First-principles data

compound, case, functional, remark, result
polar orthorhombic (Pca21) Hf0.5Zr0.5O2 with Ba on 3.12% of the cation sites and compensating vacancies on 1.56% of the O sites, "(111) film at -2% biaxial strain, one quasi-random Zr16Hf15BaO63 cell, single domain, axis 1 the long one and 3 along the polarization as counted from fluorite", DFT (r2SCAN), not checked against measurements, second-order elastic constant C11 400 GPa; second-order elastic constant C22 376 GPa; second-order elastic constant C33 372 GPa; second-order elastic constant C23 125 GPa; second-order elastic constant C13 124 GPa; second-order elastic constant C12 156 GPa
wurtzite-structure GaN with 33.3% of its cation sites occupied by La, "(0001) film, +2% biaxial strain, one Ga₃₂La₁₆N₄₈ SQS, single-domain", DFT (LDA), not checked against measurements, second-order elastic constant C11 172 GPa; second-order elastic constant C12 97 GPa; second-order elastic constant C13 97 GPa; second-order elastic constant C33 190 GPa; second-order elastic constant C44 41 GPa
orthorhombic Pca2₁ ZrO₂, "(011)-oriented film, ε = +1% (biaxial), monodomain, x1 along the long cell axis, x3 along P referenced to fluorite", r²SCAN+rVV10, not checked against measurements, second-order elastic constant C11 336 GPa; second-order elastic constant C22 372 GPa; second-order elastic constant C33 367 GPa; second-order elastic constant C23 118 GPa; second-order elastic constant C13 93 GPa; second-order elastic constant C12 125 GPa
wurtzite-structure GaN with 33.3% of its cation sites occupied by Lu, "(0001) film, -1% biaxial strain, one Ga₃₂Lu₁₆N₄₈ SQS, single-domain", DFT-PBEsol, not checked against measurements, second-order elastic constant C11 255 GPa; second-order elastic constant C12 134 GPa; second-order elastic constant C13 119 GPa; second-order elastic constant C33 231 GPa; second-order elastic constant C44 61 GPa
polar orthorhombic (Pca21) HfO2 with Y on 12.5% of the cation sites and Ta on 12.5% of the cation sites, "stress-free, one quasi-random Hf24Y4Ta4O64 cell, single domain, axis 1 the long one and 3 along the polarization as counted from fluorite", hybrid DFT (HSE06), not checked against measurements, second-order elastic constant C11 328 GPa; second-order elastic constant C22 399 GPa; second-order elastic constant C33 389 GPa; second-order elastic constant C23 127 GPa; second-order elastic constant C13 92 GPa; second-order elastic constant C12 126 GPa
wurtzite-structure AlN with 8.33% of its cation sites occupied by B, "(0001) film, 0% biaxial strain, one Al₄₄B₄N₄₈ SQS, single-domain", DFT-PBEsol, not checked against measurements, second-order elastic constant C11 395 GPa; second-order elastic constant C12 140 GPa; second-order elastic constant C13 112 GPa; second-order elastic constant C33 367 GPa; second-order elastic constant C44 117 GPa
polar orthorhombic (Pca21) Hf0.5Zr0.5O2 with Sr on 6.25% of the cation sites and compensating vacancies on 3.12% of the O sites, "(111) film at -2% biaxial strain, one quasi-random Hf15Zr15Sr2O62 cell, single domain, axis 1 the long one and 3 along the polarization as counted from fluorite", r²SCAN+rVV10, not checked against measurements, second-order elastic constant C11 383 GPa; second-order elastic constant C22 369 GPa; second-order elastic constant C33 369 GPa; second-order elastic constant C23 127 GPa; second-order elastic constant C13 134 GPa; second-order elastic constant C12 163 GPa
wurtzite AlN alloyed with Be at 8.33% of the metal sites and O at 8.33% of the non-metal sites, "zero stress, single Al₄₄Be₄N₄₄O₄ SQS, monodomain state", DFT (LDA), not checked against measurements, second-order elastic constant C11 347 GPa; second-order elastic constant C12 116 GPa; second-order elastic constant C13 98 GPa; second-order elastic constant C33 356 GPa; second-order elastic constant C44 110 GPa
polar orthorhombic (Pca21) HfO2 with uncompensated vacancies on 1.56% of the O sites, "(001) film at 0% biaxial strain, Hf32O63 cell, single domain, axis 1 the long one and 3 along the polarization as counted from fluorite", DFT (LDA), not checked against measurements, second-order elastic constant C11 427 GPa; second-order elastic constant C22 411 GPa; second-order elastic constant C33 385 GPa; second-order elastic constant C23 137 GPa; second-order elastic constant C13 135 GPa; second-order elastic constant C12 174 GPa
Ga-Gd co-doped wurtzite AlN with 12.5% Ga and 12.5% Gd on the cation sites, "zero stress, single Al₃₆Ga₆Gd₆N₄₈ SQS, monodomain state", DFT (r2SCAN), not checked against measurements, second-order elastic constant C11 321 GPa; second-order elastic constant C12 131 GPa; second-order elastic constant C13 113 GPa; second-order elastic constant C33 312 GPa; second-order elastic constant C44 93 GPa
wurtzite-structure AlN with 33.3% of its cation sites occupied by Ga, "zero stress, single Al₃₂Ga₁₆N₄₈ SQS, monodomain state", r²SCAN+rVV10, not checked against measurements, second-order elastic constant C11 392 GPa; second-order elastic constant C12 139 GPa; second-order elastic constant C13 103 GPa; second-order elastic constant C33 400 GPa; second-order elastic constant C44 112 GPa
"polar orthorhombic (Pca21) HfO2 with Y on 12.5% of the cation sites and compensating vacancies on 3.12% of the O sites, with the dopants filling adjacent cation planes in turn, normal to the polar phase's c axis", "stress-free, Hf28Y4O62 cell, single domain, axis 1 the long one and 3 along the polarization as counted from fluorite", hybrid DFT (HSE06), not checked against measurements; a more distorted form of the stress-free polar phase is lower, second-order elastic constant C11 352 GPa; second-order elastic constant C22 395 GPa; second-order elastic constant C33 395 GPa; second-order elastic constant C23 131 GPa; second-order elastic constant C13 104 GPa; second-order elastic constant C12 139 GPa
"Y,Ce-codoped polar orthorhombic (Pca2_1) ZrO₂ with Y on 6.25% and Ce on 3.12% of the cation sites and compensating vacancies on 1.56% of the O sites", "unstressed, one Zr₂₉Y₂CeO₆₃ special quasi-random structure, single-domain, long axis labelled 1, positive 3 along the polarization relative to the fluorite parent phase", hybrid DFT (HSE06), not checked against measurements, second-order elastic constant C11 330 GPa; second-order elastic constant C22 387 GPa; second-order elastic constant C33 386 GPa; second-order elastic constant C23 128 GPa; second-order elastic constant C13 103 GPa; second-order elastic constant C12 130 GPa
"Al,Ti-codoped polar orthorhombic (Pca2_1) HfO₂ with Al on 6.25% and Ti on 3.12% of the cation sites and compensating vacancies on 1.56% of the O sites", "unstressed, one Hf₂₉Al₂TiO₆₃ special quasi-random structure, single-domain, long axis labelled 1, positive 3 along the polarization relative to the fluorite parent phase", DFT-PBEsol, not checked against measurements, second-order elastic constant C11 320 GPa; second-order elastic constant C22 381 GPa; second-order elastic constant C33 390 GPa; second-order elastic constant C23 131 GPa; second-order elastic constant C13 103 GPa; second-order elastic constant C12 131 GPa
Ca-Hf co-doped wurtzite AlN with 16.7% Ca and 16.7% Hf on the cation sites, "(0001) film, +3% biaxial strain, one Al₃₂Ca₈Hf₈N₄₈ SQS, single-domain", DFT-PBEsol, not checked against measurements, second-order elastic constant C11 235 GPa; second-order elastic constant C12 111 GPa; second-order elastic constant C13 107 GPa; second-order elastic constant C33 149 GPa; second-order elastic constant C44 94 GPa
Mg-Hf co-doped wurtzite AlN with 12.5% Mg and 12.5% Hf on the cation sites, "zero stress, single Al₃₆Mg₆Hf₆N₄₈ SQS, monodomain state", DFT (LDA), not checked against measurements, second-order elastic constant C11 328 GPa; second-order elastic constant C12 148 GPa; second-order elastic constant C13 127 GPa; second-order elastic constant C33 230 GPa; second-order elastic constant C44 103 GPa
wurtzite GaN with Mg on 25% of the cation sites and W on 8.33% of the cation sites, "stress-free, one quasi-random Ga32Mg12W4N48 cell, single domain", hybrid DFT (HSE06), not checked against measurements, second-order elastic constant C11 272 GPa; second-order elastic constant C12 108 GPa; second-order elastic constant C13 89 GPa; second-order elastic constant C33 272 GPa; second-order elastic constant C44 77 GPa
Be-Sn co-doped wurtzite AlN with 4.17% Be and 4.17% Sn on the cation sites, "zero stress, single Al₄₄Be₂Sn₂N₄₈ SQS, monodomain state", DFT-PBEsol, not checked against measurements, second-order elastic constant C11 367 GPa; second-order elastic constant C12 132 GPa; second-order elastic constant C13 105 GPa; second-order elastic constant C33 347 GPa; second-order elastic constant C44 107 GPa
wurtzite Al0.75Sc0.25N with Be on 12.5% of the cation sites and compensating vacancies on 4.17% of the N sites, "stress-free, one quasi-random Al30Sc12Be6N46 cell, single domain", DFT-PBEsol, not checked against measurements, second-order elastic constant C11 274 GPa; second-order elastic constant C12 131 GPa; second-order elastic constant C13 117 GPa; second-order elastic constant C33 177 GPa; second-order elastic constant C44 89 GPa
Zn-Ti co-doped wurtzite AlN with 16.7% Zn and 16.7% Ti on the cation sites, "(0001) film, +2% biaxial strain, one Al₃₂Zn₈Ti₈N₄₈ SQS, single-domain", DFT-PBEsol, not checked against measurements, second-order elastic constant C11 297 GPa; second-order elastic constant C12 121 GPa; second-order elastic constant C13 116 GPa; second-order elastic constant C33 216 GPa; second-order elastic constant C44 96 GPa
"wurtzite ZnO with Mg on 25% of the cation sites, with the dopants filling adjacent basal planes in turn", "stress-free, Zn36Mg12O48 cell, single domain", DFT (r2SCAN), not checked against measurements, second-order elastic constant C11 209 GPa; second-order elastic constant C12 122 GPa; second-order elastic constant C13 107 GPa; second-order elastic constant C33 202 GPa; second-order elastic constant C44 42 GPa
"Gd,Sc-codoped polar orthorhombic (Pca2_1) Hf₀.₅Zr₀.₅O₂ with Gd on 6.25% and Sc on 6.25% of the cation sites and compensating vacancies on 3.12% of the O sites", "unstressed, one Hf₁₄Zr₁₄Gd₂Sc₂O₆₂ special quasi-random structure, single-domain, long axis labelled 1, positive 3 along the polarization relative to the fluorite parent phase", DFT-PBEsol, not checked against measurements; the polar phase is strongly distorted, second-order elastic constant C11 307 GPa; second-order elastic constant C22 397 GPa; second-order elastic constant C33 392 GPa; second-order elastic constant C23 133 GPa; second-order elastic constant C13 101 GPa; second-order elastic constant C12 124 GPa
polar orthorhombic (Pca21) HfO₂ with Al on 6.25% of the cation sites and compensating vacancies on 1.56% of the O sites, "biaxially strained (-2%) (111) film, one Hf₃₀Al₂O₆₃ special quasi-random supercell, monodomain state, direction 1 the long axis and direction 3 the polar axis, with P measured from fluorite", r²SCAN+rVV10, not checked against measurements; the polar phase is strongly distorted, second-order elastic constant C11 357 GPa; second-order elastic constant C22 426 GPa; second-order elastic constant C33 434 GPa; second-order elastic constant C23 146 GPa; second-order elastic constant C13 128 GPa; second-order elastic constant C12 148 GPa
Be-Hf co-doped wurtzite AlN with 12.5% Be and 12.5% Hf on the cation sites, "zero stress, single Al₃₆Be₆Hf₆N₄₈ SQS, monodomain state", r²SCAN+rVV10, not checked against measurements, second-order elastic constant C11 348 GPa; second-order elastic constant C12 146 GPa; second-order elastic constant C13 128 GPa; second-order elastic constant C33 284 GPa; second-order elastic constant C44 112 GPa